DFT results

Calculations on hole carriers in ilmenite-type ZnTiO₃ with r2SCAN+SOC yield a peak thermoelectric power factor per relaxation time at 300 K of 44 ×10¹⁰ W/(m K² s), a peak thermoelectric power factor per relaxation time at 600 K of 65 ×10¹⁰ W/(m K² s) and a peak thermoelectric power factor per relaxation time at 900 K of 67 ×10¹⁰ W/(m K² s).